Q: What does r²SCAN give for Zn substituting for Al (site 1 of 6) in Al2AsSb (Pm) (1 in 12)?
A: The ΔE$_{sub}$ is 0.76 eV.

Q: What does r²SCAN+SOC give for Ga incorporated on the Rh sublattice in CaRhN (P4$_2$/mmc) (1 in 8)?
A: The ΔE$_{sub}$ is 0.43 eV.

Task: estimate the PBEsol result for Ag incorporated on the Pt sublattice in FePt$_2$Ni$_9$ (P4/mmm) (1 in 8).
Answer: ΔE$_{sub}$ 1.00 eV

Q: What does MACE-MPA-0 (machine-learned potential) give for Nb incorporated on the Hf sublattice in dihafnium sulfide (P6$_3$/mmc) (1 in 16)?
A: The ΔE$_{sub}$ is 0.80 eV.

Q: What does PET-MAD-S 1.6 (machine-learned potential) give for S incorporated on the B sublattice in CuAl2-type dichromium boride (1 in 8)?
A: The ΔE$_{sub}$ is 0.98 eV.

Q: What does r²SCAN+rVV10 give for In substituting for Hg (next to 1 S and 3 Se) in Hg3SSe2 (Cm) (1 in 18)?
A: The ΔE$_{sub}$ is -0.71 eV.

Q: What does PBEsol give for Pb incorporated on the Bi sublattice in Pd$_2$AuBi (Fm$\bar{3}$m) (1 in 8) (remark: doubtful)?
A: The ΔE$_{sub}$ is -0.14 eV.

Task: estimate the SevenNet-l3i5 (machine-learned potential) result for Cu incorporated on the Co sublattice in Zr$_5$CoSb$_3$ (P6$_3$/mcm) (1 in 4).
Answer: ΔE$_{sub}$ -0.23 eV

Task: estimate the LDA result for Cl incorporated on the P sublattice in SrScP (P4/nmm) (1 in 8) (remark: doubtful: it includes the strain energy of another functional's geometry).
Answer: ΔE$_{sub}$ 0.22 eV

Q: What does PBEsol give for Mn incorporated on the W sublattice in WMo$_5$Al$_2$ (P$\bar{4}$m2) (1 in 4)?
A: The ΔE$_{sub}$ is 0.31 eV.

Task: estimate the OFR2 result for Pb incorporated on the In sublattice (site 2 of 3) in Cu$_4$In$_3$Sn (Pmm2) (1 in 12) (remark: doubtful: it includes the strain energy of another functional's geometry).
Answer: ΔE$_{sub}$ 0.32 eV

Q: What does r²SCAN give for Nb incorporated on the Ta sublattice (site 2 of 2) in ZrTiTa$_2$Si$_8$ (Pmm2) (1 in 8)?
A: The ΔE$_{sub}$ is -0.41 eV.

Task: estimate the HSE06 result for Bi incorporated on the Cu sublattice in černýite (copper cadmium tin sulfide) (1 in 8) (remark: doubtful: it includes the strain energy of another functional's geometry).
Answer: ΔE$_{sub}$ 2.87 eV

Q: What does HSE06 give for Sn incorporated on the In sublattice in PdZnIn$_4$ (P4/mmm) (1 in 16) (remark: doubtful: it includes the strain energy of another functional's geometry)?
A: The ΔE$_{sub}$ is 0.11 eV.

Task: estimate the r²SCAN+SOC result for P incorporated on the Se sublattice in In$_3$Se$_4$ (P$\bar{4}$3m) (1 in 16) (remark: doubtful: it includes the strain energy of another functional's geometry).
Answer: ΔE$_{sub}$ 0.16 eV

Q: What does optB86b-vdW give for B incorporated on the C sublattice (next to 1 Si and 3 Ti) in WTiSi$_3$C$_5$ (P3m1) (1 in 20) (remark: doubtful: it includes the strain energy of another functional's geometry)?
A: The ΔE$_{sub}$ is 1.69 eV.

Q: What does r²SCAN+D3(BJ)+SOC give for As incorporated on the Se sublattice in MgHg$_3$Se$_2$Te$_2$ (Cmm2) (1 in 8) (remark: doubtful: it includes the strain energy of another functional's geometry)?
A: The ΔE$_{sub}$ is 1.39 eV.

Q: What does PBEsol give for Si incorporated on the Al sublattice in RuFeAl$_2$ (Fm$\bar{3}$m) (1 in 16)?
A: The ΔE$_{sub}$ is -0.66 eV.

Q: What does TM give for Sb incorporated on the Ge sublattice in Ta$_6$AlGe (Pm$\bar{3}$) (1 in 4) (remark: doubtful: it includes the strain energy of another functional's geometry)?
A: The ΔE$_{sub}$ is 0.10 eV.

Task: estimate the r²SCAN+D3(BJ)+SOC result for As incorporated on the Te sublattice (3-fold site) in BaYAgTe$_3$ (Cmcm) (1 in 18) (remark: doubtful: it includes the strain energy of another functional's geometry).
Answer: ΔE$_{sub}$ 1.55 eV

Q: What does HSE06 give for C substituting for N in Zr3GaN2 (P63/mmc) (1 in 12)?
A: The ΔE$_{sub}$ is 1.48 eV.

Task: estimate the r²SCAN result for Te incorporated on the B sublattice in silver tetracyanoborate (P$\bar{4}$3m) (1 in 4) (remark: doubtful: the cell isn't fully relaxed).
Answer: ΔE$_{sub}$ 5.85 eV

Q: What does HSE06 give for Mg incorporated on the Al sublattice (site 9 of 9) in InAl$_9$Sb$_{10}$ (P1) (1 in 18)?
A: The ΔE$_{sub}$ is 0.67 eV.

Q: What does PET-MAD-S 1.6 (machine-learned potential) give for In substituting for V in CV2 (P-3m1) (1 in 18)?
A: The ΔE$_{sub}$ is 3.42 eV.

Task: estimate the MACE-MPA-0+D3(BJ) (machine-learned potential) result for As incorporated on the Sc sublattice in wolframite-type scandium tantalate (1 in 4).
Answer: ΔE$_{sub}$ 7.01 eV

Q: What does HSE06 give for S substituting for Se in La6As3TeSe2 (P-1) (1 in 6) (remark: doubtful: it includes the strain energy of another functional's geometry)?
A: The ΔE$_{sub}$ is -0.06 eV.

Q: What does r²SCAN+rVV10 give for Sc incorporated on the Ti sublattice in TiRhAs (Pnma) (1 in 8) (remark: doubtful: it includes the strain energy of another functional's geometry)?
A: The ΔE$_{sub}$ is -0.67 eV.

Q: What does r²SCAN give for Au incorporated on the Ni sublattice in gamma′-trinickel aluminide (1 in 24)?
A: The ΔE$_{sub}$ is 0.55 eV.

Q: What does LDA give for Ga incorporated on the Ge sublattice in ScAgGe (P$\bar{6}$m2) (1 in 12) (remark: doubtful: it includes the strain energy of another functional's geometry)?
A: The ΔE$_{sub}$ is -0.04 eV.

Task: estimate the LDA result for As incorporated on the N sublattice in molybdenum dinitride (P$\bar{6}$m2) (1 in 36) (remark: doubtful: it includes the strain energy of another functional's geometry).
Answer: ΔE$_{sub}$ 4.50 eV

Q: What does HSE06 give for Mg incorporated on the Ag sublattice (site 2 of 3) in Pt$_3$Ag$_5$ (P4/mmm) (1 in 20)?
A: The ΔE$_{sub}$ is -1.52 eV.

Q: What does HSE06 give for Co incorporated on the Pd sublattice in PdCuAl$_2$ (Fm$\bar{3}$m) (1 in 8)?
A: The ΔE$_{sub}$ is 1.63 eV.